Computed values

Mg2TaN3 (space group C2/c) by DFT (r2SCAN) → net spin moment 0.00 μB per atom
Nb<sub>3</sub>FeCa<sub>3</sub>RbO<sub>13</sub> (space group P2<sub>1</sub>, no. 4) by DFT (r2SCAN) → E<sub>form</sub> -2.86 eV atom⁻¹
MgCN<sub>2</sub> (space group I-42d, no. 122) by r2SCAN+rVV10 → E<sub>form</sub> -0.25 eV atom⁻¹; vs experiment: MgCN2 (R-3m): formation enthalpy -61 kcal/mol (298 K)
V<sub>3</sub>Ta<sub>7</sub>O<sub>20</sub> (space group Cmmm, no. 65), neutral oxygen vacancy defect (Va<sub>O</sub>), in the oxygen-rich limit by DFT (r2SCAN) → defect formation enthalpy ΔH<sub>f</sub> 5.76 eV
RbHfAsSe (space group P4/nmm) by hybrid DFT (HSE06) → theoretical bandgap energy 0.25 eV
Ni<sub>2</sub>Zr<sub>3</sub>Sc<sub>3</sub> (space group Cm, no. 8) by DFT (r2SCAN) (remark: the magnetic order is undecided) → largest atomic magnetic moment 0.08 μ_B, magnetization 0.03 T, absolute spin polarisation at the Fermi level 7 %, E(lowest non-FM order) − E(FM) 1.3 meV per magnetic atom
AlInCs<sub>2</sub>O<sub>4</sub> (space group C222<sub>1</sub>, no. 20) by hybrid DFT (HSE06) → theoretical direct gap E<sub>g</sub>^dir 4.48 eV, theoretical band gap with SOC 4.48 eV, crystallographic density D<sub>x</sub> 5.07 g/cc, formation energy ΔE<sub>cp</sub> relative to the most competing phases 27 meV atom⁻¹
(10-1) Bi<sub>8</sub>Rh<sub>5</sub> surface (space group P-1, no. 2) by r2SCAN+rVV10 → γ<sub>surf</sub> 0.72 J m-2
Si<sub>2</sub>H<sub>2</sub>S<sub>3</sub> (space group Pnma, no. 62) by HSE06+D3 → atomic volume 17.9 Å³ per atom
Be<sub>3</sub>MgTe<sub>4</sub> (space group Pmn2<sub>1</sub>, no. 31) by DFT (r2SCAN) → crystallographic density D<sub>x</sub> 4.63 g/cc, formation energy ΔE<sub>cp</sub> relative to the most competing phases 43 meV atom⁻¹, E<sub>coh</sub> 3.34 eV atom⁻¹
Ir<sub>2</sub>W<sub>7</sub>Er (space group P4/mmm, no. 123) by DFT (r2SCAN) (remark: 4f moments left out) → net spin moment 0.00 μB per atom
PbIBr (space group Pca2<sub>1</sub>, no. 29) by HSE06+D3 → net spin moment 0.00 μB per atom
(001) CdCaP<sub>2</sub>S<sub>6</sub> surface (space group C2, no. 5) by r2SCAN+rVV10 → VBM depth below vacuum (semi-local functional) 6.80 eV, E<sub>vac</sub> − E<sub>CBM</sub> (semilocal DFT) 3.83 eV
Ti2GeC MAX phase (space group P63/mmc) by DFT (r2SCAN) → crystallographic density D<sub>x</sub> 5.63 g/cc, formation energy ΔE<sub>cp</sub> relative to the most competing phases -3 meV atom⁻¹, E<sub>coh</sub> 6.10 eV atom⁻¹, total DOS at the Fermi energy 0.39 per eV per atom; vs experiment: density 5.64 g/cm³ (H-phase, hexagonal, X-ray)
Ca3MgO (space group Pm-3m), (100) surface by DFT (r2SCAN) → γ<sub>surf</sub> 0.60 J m-2
(151) Cu<sub>6</sub>Pt<sub>3</sub>Ge surface (space group Cmmm, no. 65) by DFT (r2SCAN) (remark: on (151), next to Cu and Pt) → energy of dissociatively adsorbed H<sub>2</sub> with adjacent fragments, using the r²SCAN functional -1.04 eV
(110) IrSbTe surface (space group P2<sub>1</sub>3, no. 198) by r2SCAN+rVV10 → γ<sub>surf</sub> 1.63 J m-2
(H<sub>3</sub>O)<sub>8</sub>CuSn<sub>4</sub>Cl<sub>23</sub>·32H<sub>2</sub>O (space group P1, no. 1) by r2SCAN+rVV10 → theoretical bandgap energy 1.84 eV
In<sub>2</sub>LiSbTe<sub>2</sub> (space group I-4m2, no. 119) by hybrid DFT (HSE06) → theoretical bandgap energy 1.14 eV
WTa<sub>7</sub>Si<sub>16</sub> (space group P222, no. 16) by DFT (r2SCAN) → crystallographic density D<sub>x</sub> 9.09 g/cc, formation energy ΔE<sub>cp</sub> relative to the most competing phases 49 meV atom⁻¹, total DOS at the Fermi energy 0.23 per eV per atom
Mo<sub>6</sub>La<sub>3</sub>PbO<sub>24</sub> (space group P1, no. 1) by DD-r2SCANH with spin-orbit coupling → theoretical bandgap energy 3.08 eV
(11-22) Co<sub>3</sub>Sc<sub>2</sub>Ge surface (space group P6<sub>3</sub>/mmc, no. 194) by DFT (r2SCAN) → γ<sub>surf</sub> 1.96 J m-2
LuFeB2 (space group Pnma), (201) surface by DFT (r2SCAN) → γ<sub>surf</sub> 2.33 J m-2
HfIn (space group Cmcm), (111) surface, slab: large by DFT (r2SCAN) → E<sub>ads</sub>(F) from r2SCAN -2.48 eV